DFT results

* tetragonal Cu2ZnSnS4(100) covered by orthorhombic Bi2SiO5(100), fit 2: r2SCAN+rVV10 shortest nearest-neighbor distance across the interface 2.07 Å
* trigonal Sb2Te(0001) on top of orthorhombic CaMnO3(010): r2SCAN+rVV10 with HSE06 band edges (remark: this method failed a lab check: a barrier's change between two metals on one substrate) n-type Schottky barrier height -0.201 eV, p-type Schottky barrier height 2.11 eV